Simulation summary

Compound  Symmetry  Case  Functional  Electron affinity [eV]
trigonal RbLiGeF6  P312, #149  (11-20)-oriented surface, 10.4 Å film  r2SCAN+D3(BJ)  3.1
orthorhombic La2WN4 (lanthanum tungsten nitride)  Fddd, #70  (001)-oriented surface, 6.6 Å film  r2SCAN+SOC  3.4